Crystal	Space group	Method	Result
V2Ru2Ge	R-3m	r2SCAN	resistivity at 300 K 17.8 μΩ cm
orthorhombic MgAg5Al2 intermetallic	Fmm2, orthorhombic	G₀W₀@r²SCAN	lifetime of electrons at 2 eV by G0W0 15.8 fs; inelastic mean free path of electrons at 2 eV by G0W0 15.0 nm; inelastic mean free path of electrons at 5 eV by G0W0 3.2 nm; lifetime of holes at 2 eV by G0W0 11.4 fs; inelastic mean free path of holes at 2 eV by G0W0 9.2 nm
orthorhombic Ni4SiB	Pnma, orthorhombic	r2SCAN	mean ε2 of the transitions between bands from 800 to 2500 nm 27.4; mean absorption of a small sphere in water from 700 to 1350 nm 6.6 μm² per μm³; mean absorption of a small sphere in water from 400 to 700 nm 16.2 μm² per μm³
tetragonal Fe8Pt intermetallic	I4/mmm, tetragonal	r2SCAN	shear modulus 72 GPa; Young's modulus 192 GPa
rhombohedral ordered As2Te1.5Se1.5 (0001)	R3m, rhombohedral	r²SCAN+D4	surface energy 0.15 J/m2
rhombohedral platinum telluride (Pt2Te3)	R-3m, rhombohedral	r²SCAN+rVV10	formation energy -0.33 eV/atom
rhombohedral HgInPSe	R3m, rhombohedral	r²SCAN+rVV10	calculated least direct gap 0.24 eV
orthorhombic InSiP	Imm2, orthorhombic	r²SCAN+rVV10	density 4.11 g/cm³; energy above competing phases 53 meV/atom; cohesive energy 3.85 eV/atom